crystal & space group & measured & method & static dielectric constant κ \\
\hline
Cu₂ScAlO₄ & C2/m & - & DFT-PBE & 12.3 \\
fluorite-type SrCl2 & Fm-3m & static permittivity = 9.2 (fluorite, 298 K) & DFT-PBE & 8.6 \\